DFT results

K2NiF4-type calcium orthosilicate (space group I4/mmm); r²SCAN; calculated band-gap energy: 4.88 eV
In3AlP4 (space group R-3m), +3% axial strain in the [0001] direction; PET-OMat-S (machine-learned potential); volume: 20.1 Å3/atom
Sc4IrAu2Zn (space group R-3m); PET-OMAD-S (machine-learned potential); wavenumber of the lowest-lying optical phonon at the Brillouin zone centre (negative if imaginary): 50.77 cm-1
BaPtGe2 (space group R-3m); MACE-MPA-0 (machine-learned potential) (remark: without LO-TO splitting); top zone-centre optical mode: 161 cm-1
B2PN (space group Amm2); RPA@r²SCAN; E_f: -0.25 eV/atom
Li4IrO4 (space group I4/m); HSE06 (remark: not the ground state); wavenumber of the lowest-lying optical phonon at the Brillouin zone centre (negative if imaginary): 183.8 cm-1
MgGa2SnN4 (space group Pmm2), on the lattice of MgSc2SnN4; GGA-PBEsol (remark: doubtful: the gap is so narrow that the bands may be crossed or inverted); calculated band-gap energy: 0.14 eV
LiRhS2 (space group R-3m); GGA-PBEsol; volume: 15.4 Å3/atom